DFT results

Q: What does r2SCAN+U give for CuNbO3(11-1) [C2/m, monoclinic]?
A: The surface energy is 0.72 J/m2.

Task: estimate the r2SCAN meta-GGA result for Sc6Ni2In(100) [Immm, orthorhombic] (nonmagnetic calculation).
Answer: surface energy 1.39 J/m2

Q: What does r2SCAN meta-GGA give for the (01-12) surface of Hf3Co8Ga [R3m]?
A: The surface energy is 2.40 J/m2.

Q: What does r2SCAN meta-GGA give for Mn2FeTaO6(10-14) [R3, rhombohedral] (remark: may be polar)?
A: The surface energy is 1.07 J/m2.

Q: What does r2SCAN+rVV10 give for Gd5S7(101) [C2/m, monoclinic]?
A: The surface energy is 0.83 J/m2.

Q: What does r2SCAN+D4 give for the (20-3) surface of SbAs3Te6 [P21/m]?
A: The surface energy is 0.20 J/m2.

Task: estimate the r2SCAN+D4 result for La2Ge2Se(01-12) [R-3m, rhombohedral].
Answer: surface energy 0.70 J/m2

Q: What does r2SCAN meta-GGA give for ordered TbSe0.5S0.5(001) [I41/amd, tetragonal]?
A: The surface energy is 0.59 J/m2.

Q: What does r2SCAN meta-GGA give for Ga4SnSb2Se(211) [I-42m, tetragonal]?
A: The surface energy is 0.54 J/m2.

Task: estimate the r2SCAN+rVV10 result for Ba3TaAs3O(001) [Pnma, orthorhombic].
Answer: surface energy 0.43 J/m2

Q: What does r2SCAN meta-GGA give for Sc2BiO(103) [P4/nmm, tetragonal]?
A: The surface energy is 0.10 J/m2.

Task: estimate the r2SCAN meta-GGA result for Fe7Co(02-21) [R-3m, rhombohedral].
Answer: surface energy 2.74 J/m2

Q: What does r2SCAN meta-GGA give for Ca2LaRh(031) [Pnma, orthorhombic]?
A: The surface energy is 0.58 J/m2.

Task: estimate the r2SCAN+rVV10 result for Nd3AlSe6(221) [Cmc21, orthorhombic].
Answer: surface energy 0.65 J/m2

Task: estimate the r2SCAN meta-GGA result for Fe5Sn2B(110) [I4/mcm, tetragonal] (remark: perhaps lowered by a distortion).
Answer: surface energy 1.00 J/m2

Q: What does r2SCAN meta-GGA give for Ag2SnTe2S(100) [Cmc21, orthorhombic]?
A: The surface energy is 0.11 J/m2.

Q: What does r2SCAN meta-GGA give for Ag4SbSe5(211) [I4/m, tetragonal]?
A: The surface energy is 0.39 J/m2.

Q: What does r2SCAN meta-GGA give for the (100) surface of HgMn2Te4 [Fd-3m]?
A: The surface energy is 0.35 J/m2.

Task: estimate the r2SCAN+rVV10 result for Ge2SiAs3(20-1) [C2/m, monoclinic].
Answer: surface energy 0.16 J/m2

Q: What does r2SCAN meta-GGA give for PtInGe(331) [F-43m, cubic]?
A: The surface energy is 0.91 J/m2.

Task: estimate the r2SCAN+rVV10 result for Tm3NiRhIn4(10-10) [P-6, hexagonal] (different cut, spin-unpolarized).
Answer: surface energy 1.49 J/m2

Q: What does r2SCAN meta-GGA give for BaSb8(011) [P-1, triclinic]?
A: The surface energy is 0.35 J/m2.

Q: What does r2SCAN meta-GGA give for the (100) surface of ZrTiW4 [F-43m]?
A: The surface energy is 3.24 J/m2.

Q: What does r2SCAN+rVV10 give for BiAs3Te6(11-20) [R3m, rhombohedral]?
A: The surface energy is 0.44 J/m2.